Relaxed structures from a DFT study of these cases:
- Br in place of one Si atom in the top plane of the Si-terminated C49-TiSi2(021) surface; axes a < c < b
- Br in place of one Si atom 0.3 Å below the Si-terminated C49-TiSi2(021) surface; axes a < c < b
- Br in place of one Si atom 5.1 Å below the Si-terminated C49-TiSi2(021) surface; axes a < c < b
- Br in place of one Si atom 5.4 Å below the Si-terminated C49-TiSi2(021) surface; axes a < c < b

They can include metastable forms, forms that only their symmetry keeps from distorting, and reference structures, such as a clean host or a free molecule. Many lattices were held, and may come from another functional. Learned potentials proposed many of the starting structures, and made any amorphous part.

A slab (1 Br, 47 Si and 24 Ti atoms), relaxed in rev-vdW-DF2 with the first 24 atoms held:
72
Lattice="9.3262 0 0 -3.2944 8.7249 0 0 0 25.3" pbc="T T F"
Si 5.663 0.383 5.5
Si 7.674 3.291 5.5
Si 0.358 6.2 5.5
Si 3.088 2.163 5.871
Si 5.099 5.072 5.871
Si -2.217 7.98 5.871
Ti 8.273 0.728 6.526
Ti 0.958 3.636 6.526
Ti 2.968 6.545 6.526
Ti 5.544 2.615 6.798
Ti -1.771 5.523 6.798
Ti 0.239 8.431 6.798
Si 1.403 1.179 7.454
Si 3.414 4.087 7.454
Si 5.425 6.996 7.454
Si 6.144 0.051 7.824
Si 8.154 2.959 7.824
Si 0.839 5.868 7.824
Si 4.296 1.328 8.66
Si 6.307 4.237 8.66
Si -1.009 7.145 8.66
Si 9.037 0.2 9.031
Si 1.721 3.109 9.031
Si 3.732 6.017 9.031
Ti 6.914 1.666 9.702
Ti -0.401 4.577 9.702
Ti 1.611 7.483 9.701
Ti 2.172 0.647 10.012
Ti 4.188 3.554 10.003
Ti 6.197 6.46 10.003
Si 0.045 2.118 10.635
Si 2.061 5.026 10.635
Si 4.069 7.93 10.635
Si 4.775 0.998 10.987
Si 6.786 3.905 10.985
Si -0.53 6.814 10.987
Si 2.948 2.27 11.865
Si 4.956 5.17 11.856
Si -2.366 8.073 11.864
Si 7.669 1.142 12.224
Si 0.357 4.056 12.224
Si 2.371 6.958 12.235
Ti 5.55 2.609 12.849
Ti -1.765 5.52 12.849
Ti 0.244 8.428 12.837
Ti 0.804 1.593 13.144
Ti 2.835 4.512 13.151
Ti 4.822 7.387 13.151
Si 6.003 0.146 13.824
Si 8.001 3.065 13.815
Si 0.701 5.966 13.824
Si 3.481 1.881 14.189
Si 5.477 4.811 14.186
Si -1.814 7.713 14.189
Si 8.925 0.255 14.988
Si 1.631 3.194 14.988
Si 3.712 6.03 15.191
Si 0.965 7.93 15.425
Si 6.305 2.094 15.477
Si -1.015 4.995 15.477
Ti 2.109 0.691 15.979
Ti 4.167 3.538 15.965
Ti 6.204 6.486 15.965
Ti -0.505 2.499 16.273
Ti 1.469 5.48 16.332
Ti 3.435 8.323 16.332
Si 4.646 1.105 16.956
Si 6.68 3.979 16.988
Si -0.677 6.897 16.956
Si 9.125 0.063 17.302
Si 1.88 3.074 17.302
Br 2.628 6.78 18.318

A slab (1 Br, 47 Si and 24 Ti atoms), relaxed in rev-vdW-DF2 with the first 24 atoms held:
72
Lattice="9.3262 0 0 -3.2944 8.7249 0 0 0 25.3" pbc="T T F"
Si 5.663 0.383 5.5
Si 7.674 3.291 5.5
Si 0.358 6.2 5.5
Si 3.088 2.163 5.871
Si 5.099 5.072 5.871
Si -2.217 7.98 5.871
Ti 8.273 0.728 6.526
Ti 0.958 3.636 6.526
Ti 2.968 6.545 6.526
Ti 5.544 2.615 6.798
Ti -1.771 5.523 6.798
Ti 0.239 8.431 6.798
Si 1.403 1.179 7.454
Si 3.414 4.087 7.454
Si 5.425 6.996 7.454
Si 6.144 0.051 7.824
Si 8.154 2.959 7.824
Si 0.839 5.868 7.824
Si 4.296 1.328 8.66
Si 6.307 4.237 8.66
Si -1.009 7.145 8.66
Si 9.037 0.2 9.031
Si 1.721 3.109 9.031
Si 3.732 6.017 9.031
Ti 6.915 1.669 9.701
Ti -0.404 4.577 9.701
Ti 1.608 7.483 9.701
Ti 2.176 0.648 10.007
Ti 4.184 3.552 10.007
Ti 6.194 6.464 10.009
Si 0.051 2.121 10.634
Si 2.055 5.02 10.634
Si 4.067 7.934 10.629
Si 4.78 0.994 10.982
Si 6.788 3.903 10.986
Si -0.527 6.812 10.986
Si 2.967 2.247 11.892
Si 4.963 5.16 11.872
Si -2.347 8.076 11.872
Si 7.671 1.148 12.216
Si 0.353 4.054 12.232
Si 2.363 6.96 12.216
Ti 5.545 2.609 12.839
Ti -1.764 5.517 12.849
Ti 0.245 8.432 12.839
Ti 0.818 1.59 13.139
Ti 2.822 4.489 13.139
Ti 4.827 7.409 13.126
Si 5.984 0.161 13.81
Si 7.977 3.051 13.828
Si 0.69 6.001 13.828
Si 5.513 4.784 14.21
Si -1.801 7.694 14.21
Si 3.515 1.868 14.261
Si 8.944 0.259 14.975
Si 1.636 3.167 15.014
Si 3.644 6.083 14.975
Si 6.235 2.071 15.48
Si -1.036 5.015 15.46
Si 0.992 7.977 15.48
Ti 2.072 0.667 16.024
Ti 4.129 3.643 16.024
Ti 6.149 6.495 15.995
Ti 3.532 8.304 16.204
Ti -0.575 2.499 16.252
Ti 1.48 5.472 16.252
Si 6.698 3.967 17.001
Si -0.618 6.874 17.002
Si 9.134 0.117 17.305
Si 1.649 3.158 17.347
Si 3.844 5.955 17.305
Br 3.6 1.81 18.103

A slab (1 Br, 47 Si and 24 Ti atoms), relaxed in rev-vdW-DF2 with the first 24 atoms held:
72
Lattice="9.3262 0 0 -3.2944 8.7249 0 0 0 25.3" pbc="T T F"
Si 5.663 0.383 5.5
Si 7.674 3.291 5.5
Si 0.358 6.2 5.5
Si 3.088 2.163 5.871
Si 5.099 5.072 5.871
Si -2.217 7.98 5.871
Ti 8.273 0.728 6.526
Ti 0.958 3.636 6.526
Ti 2.968 6.545 6.526
Ti 5.544 2.615 6.798
Ti -1.771 5.523 6.798
Ti 0.239 8.431 6.798
Si 1.403 1.179 7.454
Si 3.414 4.087 7.454
Si 5.425 6.996 7.454
Si 6.144 0.051 7.824
Si 8.154 2.959 7.824
Si 0.839 5.868 7.824
Si 4.296 1.328 8.66
Si 6.307 4.237 8.66
Si -1.009 7.145 8.66
Si 9.037 0.2 9.031
Si 1.721 3.109 9.031
Si 3.732 6.017 9.031
Ti 6.916 1.67 9.702
Ti -0.406 4.579 9.704
Ti 1.608 7.482 9.702
Ti 2.172 0.645 10.007
Ti 4.185 3.557 10.007
Ti 6.193 6.464 10.01
Si 0.046 2.116 10.631
Si 2.058 5.025 10.631
Si 4.066 7.935 10.633
Si 4.779 0.994 10.983
Si 6.784 3.909 10.988
Si -0.534 6.814 10.988
Si 2.962 2.25 11.877
Si 4.957 5.168 11.877
Si -2.357 8.079 11.877
Si 7.667 1.147 12.219
Si 0.362 4.048 12.209
Si 2.362 6.964 12.219
Ti 5.545 2.615 12.837
Ti -1.773 5.524 12.85
Ti 0.24 8.43 12.837
Ti 0.818 1.594 13.146
Ti 2.819 4.488 13.146
Ti 4.818 7.415 13.147
Si 5.966 0.174 13.842
Si 8.001 3.071 13.803
Si 0.68 5.972 13.803
Si 3.484 1.89 14.227
Si 5.482 4.794 14.225
Si -1.821 7.719 14.225
Si 8.92 0.275 15.001
Si 1.634 3.169 15.02
Si 3.621 6.1 15.001
Si 6.344 2.129 15.385
Si 0.976 7.855 15.385
Si -1.048 5.023 15.456
Ti 6.131 6.507 16.011
Ti 2.133 0.671 16.085
Ti 4.147 3.585 16.085
Ti -0.541 2.528 16.256
Ti 1.465 5.43 16.257
Ti 3.467 8.349 16.26
Si 6.7 3.972 17.002
Si -0.622 6.87 17.002
Si 9.133 0.124 17.32
Si 1.77 3.075 17.349
Si 3.837 5.954 17.32
Br 4.417 1.245 17.666

A slab (1 Br, 47 Si and 24 Ti atoms), relaxed in rev-vdW-DF2 with the first 24 atoms held:
72
Lattice="9.3262 0 0 -3.2944 8.7249 0 0 0 25.3" pbc="T T F"
Si 5.663 0.383 5.5
Si 7.674 3.291 5.5
Si 0.358 6.2 5.5
Si 3.088 2.163 5.871
Si 5.099 5.072 5.871
Si -2.217 7.98 5.871
Ti 8.273 0.728 6.526
Ti 0.958 3.636 6.526
Ti 2.968 6.545 6.526
Ti 5.544 2.615 6.798
Ti -1.771 5.523 6.798
Ti 0.239 8.431 6.798
Si 1.403 1.179 7.454
Si 3.414 4.087 7.454
Si 5.425 6.996 7.454
Si 6.144 0.051 7.824
Si 8.154 2.959 7.824
Si 0.839 5.868 7.824
Si 4.296 1.328 8.66
Si 6.307 4.237 8.66
Si -1.009 7.145 8.66
Si 9.037 0.2 9.031
Si 1.721 3.109 9.031
Si 3.732 6.017 9.031
Ti 6.923 1.661 9.721
Ti -0.408 4.583 9.713
Ti 1.6 7.488 9.713
Ti 2.176 0.644 10.026
Ti 4.172 3.563 10.02
Ti 6.198 6.462 10.027
Si 0.145 2.18 10.551
Si 4.043 7.819 10.551
Si 2.049 5.031 10.655
Si 4.723 1.014 10.989
Si 6.751 3.948 10.989
Si -0.529 6.813 11.001
Si 2.936 2.276 11.908
Si 4.94 5.174 11.908
Si -2.326 8.056 11.931
Si 0.329 4.06 12.247
Si 2.35 6.983 12.247
Br 7.655 1.155 12.302
Ti 5.531 2.624 12.893
Ti -1.788 5.545 12.877
Ti 0.212 8.439 12.877
Ti 0.79 1.618 13.173
Ti 2.79 4.519 13.168
Ti 4.797 7.414 13.173
Si 0.675 5.981 13.875
Si 5.806 0.064 13.996
Si 8.023 3.27 13.996
Si 3.473 1.899 14.253
Si 5.482 4.805 14.253
Si -1.794 7.688 14.29
Si 1.611 3.191 15.031
Si 3.615 6.09 15.031
Si 8.964 0.251 15.077
Si 6.277 2.108 15.484
Si -1.058 5.089 15.622
Si 0.897 7.917 15.622
Ti 4.112 3.605 16.046
Ti 2.084 0.718 16.064
Ti 6.096 6.522 16.063
Ti -0.554 2.526 16.314
Ti 1.457 5.44 16.317
Ti 3.473 8.35 16.315
Si 4.676 1.126 17.089
Si 6.63 3.953 17.089
Si -0.679 6.917 17.194
Si 9.14 0.129 17.396
Si 1.822 3.044 17.354
Si 3.828 5.945 17.354

A slab (1 Br, 47 Si and 24 Ti atoms), relaxed in rev-vdW-DF2 with the first 24 atoms held:
72
Lattice="9.3262 0 0 -3.2944 8.7249 0 0 0 25.3" pbc="T T F"
Si 5.663 0.383 5.5
Si 7.674 3.291 5.5
Si 0.358 6.2 5.5
Si 3.088 2.163 5.871
Si 5.099 5.072 5.871
Si -2.217 7.98 5.871
Ti 8.273 0.728 6.526
Ti 0.958 3.636 6.526
Ti 2.968 6.545 6.526
Ti 5.544 2.615 6.798
Ti -1.771 5.523 6.798
Ti 0.239 8.431 6.798
Si 1.403 1.179 7.454
Si 3.414 4.087 7.454
Si 5.425 6.996 7.454
Si 6.144 0.051 7.824
Si 8.154 2.959 7.824
Si 0.839 5.868 7.824
Si 4.296 1.328 8.66
Si 6.307 4.237 8.66
Si -1.009 7.145 8.66
Si 9.037 0.2 9.031
Si 1.721 3.109 9.031
Si 3.732 6.017 9.031
Ti 6.893 1.682 9.695
Ti -0.398 4.542 9.682
Ti 1.641 7.493 9.682
Ti 2.164 0.657 9.998
Ti 4.19 3.551 10.012
Ti 6.182 6.468 9.998
Si 0.023 2.131 10.619
Si 2.071 5.016 10.639
Si 4.047 7.951 10.619
Si 4.772 0.991 10.995
Si 6.79 3.91 10.995
Si -0.236 6.61 11.034
Si 2.957 2.244 11.883
Si 4.977 5.166 11.883
Br -2.314 8.047 11.983
Si 7.642 1.164 12.22
Si 0.359 4.04 12.235
Si 2.379 6.962 12.235
Ti 5.548 2.612 12.848
Ti -1.723 5.535 12.867
Ti 0.245 8.381 12.868
Ti 0.78 1.639 13.148
Ti 2.84 4.484 13.144
Ti 4.774 7.417 13.148
Si 6.003 0.16 13.833
Si 8.003 3.053 13.833
Si 0.755 5.926 13.842
Si 3.506 1.87 14.224
Si 5.521 4.785 14.224
Si -1.406 7.42 14.658
Si 9.118 0.144 14.999
Si 1.663 3.158 15.016
Si 3.665 6.054 15.016
Si 6.31 2.085 15.494
Si -0.996 4.946 15.547
Si 1.053 7.91 15.547
Ti 4.156 3.575 16.021
Ti 2.177 0.717 16.09
Ti 6.13 6.435 16.09
Ti -0.504 2.469 16.249
Ti 3.544 8.324 16.249
Ti 1.507 5.406 16.26
Si 4.729 1.05 17.073
Si 6.72 3.93 17.073
Si -0.612 6.87 17.101
Si 9.167 0.11 17.337
Si 1.859 3.032 17.343
Si 3.851 5.915 17.343
